Calculated properties

Calculations on tetragonal Ga5MoSc2 [#107] with HSEsol yield a density of states within about 0.4 eV of the Fermi level of 0.332 states/eV per atom.
With GGA-PBEsol, we obtain for a neutral missing Zn atom (VZn) (site 4 of 4) in orthorhombic Se6TeZn7 [#44] (28-atom supercell, referenced to the pure elements) a defect formation energy of 3.10 eV.
With MS0, we obtain for the (100) face of orthorhombic ordered InP0.2As0.8 [#44] (6.4 Å slab) (remark: doubtful: it includes the strain energy of another functional's geometry) a surface energy of 0.61 J/m².
Calculations on Mg on the Sn site (MgSn) in tetragonal rutile O2Sn (sublattice concentration 1/8) with GGA-PBEsol (remark: doubtful: the moment doesn't fit the electron count, so bands are partly filled on this k-mesh) yield a net spin moment of the cell of 1.654 μB and a largest spin moment on one atom of 0.191 μB.
With HISS, we obtain for the (11-20) face of trigonal HKNaP [#156] (14.9 Å slab) a calculated band gap of 1.81 eV.
Calculations on Ru on the Rh site (RuRh) in ThCr2Si2-type As2BaRh2 (Ru doping level: 10%) with r²SCAN yield a lattice constant a of 4.062 Å, a lattice constant c of 12.99 Å, a mean distance from the doped site to its 4 nearest neighbours of 2.411 Å and a change in volume per atom of 0.081 %.
With LDA, we obtain for the (11-20) surface of Rb2LiRhH6 [P-3m1] (8.9 Å film) (remark: doubtful: it includes the strain energy of another functional's geometry) a surface energy of 0.37 J/m².
Calculations on orthorhombic Ag2BiNa4Sb [#38] with BEEF-vdW yield a hole mass (harmonic mean over directions) of 0.425 m_e.
Calculations on the (110) surface of BaSrCdPBi [Cmc21] (13.3 Å film) with LDA yield an electron affinity of 2.53 eV.
Calculations on neutral H at an interstitial site (H_i) in tetragonal Au2Ba4O8Sr [#139] (60-atom host supercell) with SG4 yield a calculated widest gap near the Fermi level of 1.470 eV and a calculated gap between filled and empty levels of 0.000 eV.
Calculations on the (11-20) face of trigonal C2In2TaTi3 [#156] (7.8 Å slab) with vdW-DF3-opt1 yield a calculated band gap of 0.00 eV.
Calculations on tetragonal O3W [#113] with HSE06@PBE yield a calculated widest gap near the Fermi level of 2.815 eV and a calculated gap between filled and empty levels of 2.815 eV. Measurements on O3W (phase not stated) find a band gap of 2.6 eV (direct).
With r²SCAN+rVV10, we obtain for the (11-20) face of rhombohedral Ni3PtSc4 [#166] (6.7 Å slab) a work function of 3.74 eV.
Calculations on the (110) face of tetragonal AgCuW [#107] (13.5 Å slab) with HSE12 yield a calculated band gap of 0.00 eV.
Calculations on Fr6H2Br3F [Cm] with HSE yield an energy of formation of -1.38 eV per atom.
With r²SCAN+rVV10, we obtain for Ni5Ge [C2/m] a density of states within about 0.2 eV of the Fermi level of 0.925 states/eV per atom, a spin polarisation near the Fermi level of -54.09 % and a largest spin moment on one atom of 0.489 μB.